{"formula": "lithium radium iron fluoride LiRaFeF6", "sg": "P312", "case": "(11-20)-oriented surface, 5.3 Å film", "xc": "r²SCAN+rVV10", "VBM depth below vacuum [eV]": 7.11}
{"formula": "(010) As2B4PSb surface", "sg": "Cm", "case": "8.5 Å film", "xc": "HSE06", "VBM depth below vacuum [eV]": 5.72}